LDA run on ScNbB2 [Pmc21], neutral Sc-on-Nb antisite, 32-atom cell finished: density of states within about 0.4 eV of the Fermi level = 0.553 states/eV per atom